First-principles data

When LiSrCuO2 in P-1 is calculated with r2SCAN, the cell volume per atom is 14 A^3/atom.
When Sc2S3 in R-3c is calculated with r2SCAN, the K_0 is 88 GPa.
When Co2SiPN4 in I-4 is calculated with r2SCAN (remark: the magnetic order is undecided), the magnetic moment per atom is 0.0 μ_B/atom.
When trigonal Cr5Sn in P-3m1 is calculated with PBEsol, the largest atomic magnetic moment is 1.32 μ_B, the spontaneous magnetization is 0.29 T and the magnitude of the spin polarization at the Fermi level is 61 %.
When monoclinic LiBe4In4Al5Si6N20 in Pc is calculated with r2SCAN, the cell volume per atom is 10 A^3/atom.
We ran r2SCAN on tetragonal Ni2AlSi in P4/mmm and found that its magnetic moment per atom is 0.0 μ_B/atom.
We ran r2SCAN on Sc4Si in Fm-3m and found that its cell volume per atom is 22 A^3/atom.
When orthorhombic Cu4O in Pmmm is calculated with r2SCAN (remark: the magnetic order is undecided), the magnetic moment per atom is 0.0 μ_B/atom.
We ran r2SCAN on orthorhombic MoGa2B in Pmmm and found that its cell volume per atom is 16 A^3/atom.
When tetragonal Fr4SnTe4 in P-42_1c is calculated with HSE06, the theoretical electronic band gap is 2.3 eV.
We ran r2SCAN on tetragonal Gd2TaO5 in P4_2/m (remark: the magnetic order is undecided) and found that its largest atomic magnetic moment is 6.84 μ_B, its spontaneous magnetization is 0.00 T and its energy advantage of parallel spin alignment over the best alternative arrangement is -2 meV per magnetic atom.
We ran r2SCAN+rVV10 on rhombohedral CuMgNiCoSe4 in R3m and found that its cell volume per atom is 18 A^3/atom.
When monoclinic ZrO(CO3) in P2_1/m is calculated with r2SCAN+rVV10, the theoretical smallest direct band-gap energy E_g,dir is 4.09 eV.
We ran r2SCAN on monoclinic Y2CoTi2N5 in C2/m and found that its cell volume per atom is 11 A^3/atom.
We ran r2SCAN on monoclinic ScGaSiO5 in C2/m (non-spin-polarized) and found that its E_f is -3.0 eV atom⁻¹.
When NbO2 (I41/a) is measured, the band gap is 0.88 eV. We ran r2SCANh on triclinic NbO2 in P-1 and found that its theoretical electronic band gap is 0.8 eV.